* ZnBeAlSi2N5 (space group P1): r2SCAN meta-GGA magnetic moment per atom 0.00 μB per atom
* rhombohedral PbHfO3 (space group R-3, No. 148): r2SCAN meta-GGA magnetic moment per atom 0.00 μB per atom
* hexagonal Zr3Ta2N4 (space group P6_3/mmc, No. 194): r2SCAN meta-GGA magnetic moment per atom 0.00 μB per atom
* rhombohedral Sn4Sb3 (space group R-3m, No. 166): r2SCAN+rVV10 magnetic moment per atom 0.00 μB per atom
* orthorhombic Mg17OsS18 (space group Pmmm, No. 47): r2SCAN+rVV10 magnetic moment per atom 0.00 μB per atom
* Si6P2S9 (space group P-43m): HSE06 hybrid DFT magnetic moment per atom 0.00 μB per atom
* orthorhombic GeSi2O6 (space group Pbcn, No. 60): r2SCAN meta-GGA magnetic moment per atom 0.00 μB per atom
* triclinic CuP15 (space group P-1, No. 2): r2SCAN meta-GGA magnetic moment per atom 0.00 μB per atom
* HfFeSn (space group F-43m): r2SCAN meta-GGA magnetic moment per atom 0.61 μB per atom
* tetragonal HgBe3Te4 (space group P-4m2, No. 115): r2SCAN+rVV10 magnetic moment per atom 0.00 μB per atom
* orthorhombic LuZrGa4 (space group Imm2, No. 44): r2SCAN meta-GGA magnetic moment per atom 0.00 μB per atom
* trigonal Cs3Ag14Cd10 (space group P-3, No. 147): r2SCAN+rVV10 magnetic moment per atom 0.00 μB per atom
* tetragonal HfZr2Si2 (space group P4/mbm, No. 127): r2SCAN meta-GGA magnetic moment per atom 0.00 μB per atom
* rhombohedral Ba3Y4O9 (space group R32, No. 155): r2SCAN meta-GGA magnetic moment per atom 0.00 μB per atom
* monoclinic Li2MgAl2S5 (space group P2_1, No. 4): r2SCAN meta-GGA magnetic moment per atom 0.00 μB per atom
* hexagonal CsTi3InBi4 (space group P6/mmm, No. 191): r2SCAN+rVV10 (remark: the magnetic order is undecided) magnetic moment per atom 0.22 μB per atom
* trigonal Ga3SbO6F2 (space group P-31c, No. 163): rev-vdW-DF2 magnetic moment per atom 0.00 μB per atom
* Ni12GaB5 (space group Immm): r2SCAN meta-GGA magnetic moment per atom 0.00 μB per atom
* Ca15PdO16 (space group P42/mmc): r2SCAN0 magnetic moment per atom 0.00 μB per atom
* K2NiF4-type Ba2PbO4: r2SCAN+rVV10 magnetic moment per atom 0.00 μB per atom
* tetragonal LiAg2VO4 (space group I-42m, No. 121): r2SCAN meta-GGA magnetic moment per atom 0.00 μB per atom
* trigonal NaNb3N4 (space group P-3m1, No. 164): r2SCAN meta-GGA magnetic moment per atom 0.00 μB per atom
* Tl2S (space group P63/mmc): r2SCAN+rVV10 magnetic moment per atom 0.00 μB per atom
* rhombohedral TiW4C5 (space group R-3m, No. 166): r2SCAN meta-GGA magnetic moment per atom 0.00 μB per atom